Calculated properties

[LAK on r2SCAN geometries] low-density a-InGaZnO4 (ρ = 5.24 g/cm³), O atom (bonded to 2 In and 1 Ga; 3.13 Å from the defect) at an O vacancy (charge 0; the missing O was bonded to 1 In, 1 Ga and 1 Zn; nearest metals Ga at 1.4 Å, Zn at 1.8 Å, In at 2.2 Å, Zn at 3.0 Å and In at 3.5 Å) (remark: such values missed their lab check; a learned potential made the glass): C_Q (e²qQ/h) of ¹⁷O = 5.33 MHz